First-principles data

- Na2HgCdBr6 (R3): r²SCAN+rVV10 formation energy per atom -1.2 eV per atom
- V₂Se₃ (C2/m, no. 12): r²SCAN+rVV10 formation energy per atom -0.9 eV per atom
- LaNi2Cu (R-3m): r²SCAN formation energy per atom -0.2 eV per atom
- Y₂CoIr₃P₄ (P-4m2, no. 115): r²SCAN formation energy per atom -1.1 eV per atom
- RbLiHfO₃ (Cmcm, no. 63): r²SCAN formation energy per atom -2.8 eV per atom
- Pt₂PTe₂ (P6₃/mmc, no. 194): r²SCAN+rVV10 formation energy per atom -0.3 eV per atom
- Ca₄Ni₄Sn₃ (Cmcm, no. 63): r²SCAN formation energy per atom -0.5 eV per atom
- MgHfP₂ (R-3m, no. 166): r²SCAN formation energy per atom -1.1 eV per atom
- NbSeF₉ (R3, no. 146): r²SCAN+rVV10 formation energy per atom -2.7 eV per atom
- Na5Pu3O12 (P-62m): r²SCAN+U formation energy per atom -2.4 eV per atom
- CsRbTlBi (Imm2, no. 44): r²SCAN+rVV10 formation energy per atom -0.4 eV per atom
- Cs₂TeI₂Cl₄ (I4/mmm, no. 139): r²SCAN+rVV10 formation energy per atom -1.4 eV per atom
- NaBi₃O₄Cl₂ (Amm2, no. 38): r²SCAN formation energy per atom -1.5 eV per atom
- Ag₂FeInO₄ (P-3m1, no. 164): r²SCAN+U formation energy per atom -1.2 eV per atom
- Eu₂MgWO₆ (I4/m, no. 87): r²SCAN formation energy per atom -3.0 eV per atom
- Ba₂F₅ (Ibam, no. 72): r²SCAN formation energy per atom -3.6 eV per atom
- Ba₂In₆Ge₃ (P-62m, no. 189): r²SCAN formation energy per atom -0.3 eV per atom
- Sr4Ga2O7 (P21/c): r²SCAN formation energy per atom -2.7 eV per atom
- Sr₂SnBi₄ (P-4m2, no. 115): r²SCAN+rVV10 formation energy per atom -0.5 eV per atom
- EuCd₂Sb₂ (P-3m1, no. 164): r²SCAN+rVV10 formation energy per atom -0.6 eV per atom
- SrAl₂O(BO₃)₂ (R32, no. 155): r²SCAN formation energy per atom -3.1 eV per atom
- Cu3Ag (C2/m): r²SCAN formation energy per atom 0.1 eV per atom
- EuRe2O8 (P-3m1): r²SCAN+rVV10 formation energy per atom -2.2 eV per atom
- AgAu₃Ga (P2₁/m, no. 11): r²SCAN formation energy per atom -0.1 eV per atom
- Ni₂Al₂Si (Pmmn, no. 59): r²SCAN formation energy per atom -0.5 eV per atom
- Ce₅P₄S (Immm, no. 71): r²SCAN formation energy per atom -1.9 eV per atom
- Zr₄Cr₄Si₇ (I4/mmm, no. 139): r²SCAN formation energy per atom -0.6 eV per atom
- LaNiCuSn₂ (P4/nmm, no. 129): r²SCAN formation energy per atom -0.5 eV per atom
- Li₂ThSb₂ (P-3m1, no. 164): r²SCAN+rVV10 formation energy per atom -0.9 eV per atom
- AgMg₅O₆ (C2/m, no. 12): r²SCAN formation energy per atom -2.4 eV per atom
- Y₂Pd₃Ga₄Al (P-4m2, no. 115): r²SCAN formation energy per atom -0.8 eV per atom
- MgRu₂Ga₂ (P4/mbm, no. 127): r²SCAN formation energy per atom -0.3 eV per atom